{"formula": "H-decorated V_O near the interface between amorphous HfO2 and monolayer MoS2", "case": "1.1 Å into the a-HfO2 from interface 1", "xc": "HSE06+D3(BJ)", "remark": "one site in one model; the passivant doesn't stay bonded at the defect", "total spin moment in charge state +3 [Bohr magnetons]": 0.00, "d_min of the H atom (bond to O, q = +3) [Å]": 1.002, "intrinsic atomic orbital charge, H atom, q = +3 [e]": 0.37}
{"formula": "amorphous In-Ga-Zn oxide (In:Ga:Zn = 1:4:1)", "case": "O atom (neighbours Ga at 1.89 Å (which has 4 O), Ga at 1.96 Å (4 O), Ga at 1.98 Å (4 O), Zn at 2.19 Å (4 O); 3.83 Å from the defect) at an O vacancy (charge +2; the missing O was bonded to 3 Ga; nearest metals Ga at 2.4 Å, Ga at 2.8 Å, Ga at 2.9 Å, Ga at 3.2 Å and Ga at 3.3 Å)", "xc": "r2SCAN with a full core hole", "remark": "such values missed their lab check; a learned potential made the glass; includes a lasting rearrangement of the glass", "ΔE_onset (O K-edge XAS, relative to the same atom without the defect) [eV]": 0.17, "shift of the intensity-weighted mean energy of the O K-edge absorption vs. the same atom with the defect absent [eV]": -0.26}